First-principles data

| Crystal | Case | Theory | Remark | Outward kinetic energy left to the TiO2 once it has escaped (estimated after a recoil of 23.21 eV) [eV] | Outward kinetic energy left to the TiO3 once it has escaped (estimated after a recoil of 29.66 eV) [eV] |
|---|---|---|---|---|---|
| initially bare TiN(100), then modified (N replaced by O: 8.4 per nm²) | recoil ejection of TiO3 from the surface, kick along the outward normal to the group TiO3 as a whole with ligands that it shared with its neighbours, which has 2 Ti-N and 12 O-Ti bonds to the surface and whose Ti lies 0.36 Å below the highest atom, 0.71 nm² cell at 0 K | r2SCAN molecular dynamics | not checked against measurements | 0.11 | 7.59 |